Computed values

| Compound | Space group | Case | Theory | Remark | Result |
|---|---|---|---|---|---|
| individual copper adatom on a two-monolayer pseudomorphic silver film on Pt(111) | - | - | r2SCAN+rVV10 | this method missed its lab check on metal adatoms; the slab's magnetism may be an artefact; the added element's arrangement is assumed | adsorption energy from the free atom (negative if bound) -2.810 eV |
| hydroxylated α-Al2O3(0001) (15.3 bridging OH/nm²) | - | band of the bend of OH bonded to two Al (mixed with the rock of CH3 bonded to Si; the lower in wavenumber of 2 such; 6 modes per cell) at the reacting site before the step O-SiMe3* + TiCl4 → O-TiCl3* + SiMe3Cl (earlier: SiMe3(NMe2) binds at O-H and loses NMe2 as HNMe2), 1.4 nm² cell | DFT (PBEsol) | not checked against measurements | infrared intensity (per cell, field normal to the surface) 59 km/mol |
| the reaction Al(N(CH3)2)* + H* → Al* + HN(CH3)2* on Al-terminated D023-ZrAl3(110) | - | - | harmonic transition-state theory on rev-vdW-DF2 | this method missed its lab check on barriers; the saddle is only one stage's, and another may be higher; DFT didn't follow the whole path | log10 of the forward rate constant in s⁻¹ (200 °C, per site at unit coverages) -2.7; log10 of the forward rate constant in s⁻¹ (300 °C, per site at unit coverages) 0.3; log10 of the forward rate constant in s⁻¹ (400 °C, per site at unit coverages) 2.5; log10 of the backward rate constant in s⁻¹ (300 °C, per site at unit coverages) 1.5 |
| CO-precovered (7.8 nm⁻²), Si-terminated NiSi2(111) with adsorbed SiH3Cl | - | 1.15 nm² cell | rev-vdW-DF2 | the surface itself rearranges; the layer rearranges into a lower form than its reference; an adsorbed state may be short-lived; the layer has a lower arrangement that the search missed; the layer is metastable | longest Si-H bond length within the adsorbate 1.49 Å; Si-Cl bond length within the adsorbate 2.08 Å |
| single H dopant replacing a host atom 4.7 Å under the Al(111) surface | - | H sits at the side of the vacancy, whose formation is included | rev-vdW-DF2 | - | height of H above the clean surface's top atoms -3.24 Å; displacement of H from the lattice site 1.46 Å; distance from H to the nearest Al 1.85 Å; Bader charge of H -0.94 e; largest displacement of a host atom 0.10 Å |
| SiO2(101) (α-cristobalite, 4.9 single silanols/nm²) | - | band of the O-H stretch of OH bonded to Hf (the 2nd highest in wavenumber of 3 such; one mode per cell) at the reacting site after the step O-HfCl(OH)2* + H2O → O-Hf(OH)3* + HCl (earlier: HfCl4 binds at O-H and loses Cl as HCl, then H2O replaces the grafted group's Cl with OH, releasing HCl (twice)), 1.6 nm² cell | rev-vdW-DF2 | not checked against measurements; the product may have lower forms | infrared intensity (per cell, field normal to the surface) 0.7 km/mol |
| (0001) face of beta-Si3N4 carrying 6.0 NH2 sites and 6.0 NH sites per nm² | - | those unreacted N-H bonds that were held in place (11 per cell) around the step N-MoF5* + N2H4 → N-MoF4(NHNH2)* + HF (earlier: MoF6 binds at N-H and loses F as HF; one surface proton had also moved), 1.5 nm² cell | finite-field PBEsol | not checked against measurements; each bond is taken as a local mode | summed infrared intensity of their stretches (before the step, field normal to the surface) 129 km/mol |
| reaction RuO(dmpd)* → RuO* + dmpd* on Ru(0001) | - | dmpd: 2,4-dimethylpentadienyl | harmonic transition-state theory on RPBE//rev-vdW-DF2 | close to its periodic image, so may depend on the cell's size; the barrier may be far too high, as the path may not begin at the reactant's lowest pose; the saddle is mainly another motion than the bond's breaking | log10 of the forward rate constant in s⁻¹ (200 °C) 2.3; log10 of the forward rate constant in s⁻¹ (300 °C) 4.1; log10 of the forward rate constant in s⁻¹ (400 °C) 5.4; log10 of the backward rate constant in s⁻¹ (300 °C, per site at unit coverages) 0.7 |
| Si(100)-(2×1):Cl with one Cl on each dimer atom | - | etch step (*Ge)2(*GeCl)SiCl + Cl(g) → (*Ge)2SiCl2 + *GeCl• (Cl• breaking the Si-Ge dimer bond, from the Si side; Ge in place of three of the site's Si neighbours), 1.18 nm² cell | RPBE//r2SCAN+rVV10 | r2SCAN+rVV10 missed its lab check on barriers; a barrierless path may exist; its electronic state is in doubt; other bonds change too; semilocal DFT tends to lower or remove radicals' barriers; the etchant has already bound at the start; the saddle covers only part of the step; the saddle may be that of another motion | reverse barrier (from an intermediate) 0.40 eV |
| gas-phase dissociation CrO2(OEt)2 → CrO(OEt)2 + O | - | - | r2SCAN-D4//ωB97X-D3(BJ) | not checked against measurements; the double hybrid and the other functionals disagree | bond dissociation energy at 0 K 5.33 eV |
| initially bare ZrN(100), after replacing 9.5 N per nm² by 2 O each | - | 0.84 nm² cell | r2SCAN+rVV10 | a rebuilt layer, which a real surface needn't reach; from a provisional projection; the slab may be too thin | mean ICOHP of the intact back bonds to N before the modification (surface Zr bonded to 1 O of the added atoms) -3.21 eV; mean ICOHP of the intact back bonds to N after the modification (surface Zr bonded to 1 O of the added atoms) -3.37 eV |
| monoclinic HfO2 | P21/c | W on Hf's site next to Y on Hf's site, in its lowest form at each charge | HSE06 hybrid DFT | the supercell may bias an open shell's anisotropy; not checked against measurements | change in formation energy at a hydrostatic volume change of -1.5% (charge -1, Fermi level at the valence band top) 94 meV; change in formation energy at a hydrostatic volume change of +1.5% (charge -1, Fermi level at the valence band top) -76 meV; change in formation energy at -2% biaxial strain in the (001) plane (charge -1, Fermi level at the valence band top) 230 meV; change in formation energy at +2% biaxial strain in the (001) plane (charge -1, Fermi level at the valence band top) -205 meV; change in formation energy at -1% strain under uniaxial stress along [100] (charge -1, Fermi level at the valence band top) 70 meV; change in formation energy at +1% strain under uniaxial stress along [100] (charge -1, Fermi level at the valence band top) -70 meV |
| wurtzite GaN | P63mc | Li on Ga's site next to Mn on Ga's site, charge -1, Cs symmetry, local vibrational mode: the 5th highest of 7, in a phonon gap | r2SCAN meta-GGA | its lab check passed, but had no case like this | isotope shift of the harmonic wavenumber (⁶Li in place of ⁷Li at the defect's Li) 9.5 cm-1; isotope shift of the harmonic wavenumber (¹⁵N in place of ¹⁴N at an N 2.02 Å from the defect's Li) -3.1 cm-1 |
| amorphous indium gallium zinc oxide with an atomic ratio of In:Ga:Zn = 3:1:2 | - | O atom (bonded to 1 In and 2 Ga; 3.58 Å from the defect) at an O vacancy holding one H (charge +1; as H on metal; the missing O was bonded to 1 In and 2 Zn; nearest metals Zn at 1.9 Å, Zn at 2.0 Å, In at 2.1 Å, In at 3.3 Å and Ga at 3.4 Å) | LAK on r2SCAN geometries | such values missed their lab check; a learned potential made the glass | quadrupole coupling C_Q of ¹⁷O 4.06 MHz |
| gaseous ZrCl2I | - | name: dichloroiodozirconium | binary-encounter-Bethe (BEB) theory on G0W0 levels//ωB97X-D3(BJ) | not checked against measurements | peak total electron-impact ionization cross section 16.8 Å²; electron energy at the peak of the ionization cross section 62 eV |
| amorphous Zn2SiO4 | - | reaction Zn-O + CH3OH → Zn-OCH3 + H-O of one molecule with one Zn-O bond, at one 2.11 Å bond picked as typical, with the attacked Zn bonded to 4 O, and the leaving O to 1 Si and 3 Zn at angles of 83°, 85° and 125° to the bond | r2SCAN+rVV10 | a learned potential made the glass; other bonds change too | zero-point correction to the energy of the molecule beside the bond before it reacts (relative to the free gas and the empty glass) 0.12 eV; zero-point correction to the reaction energy (from the free gas and the empty glass) 0.08 eV |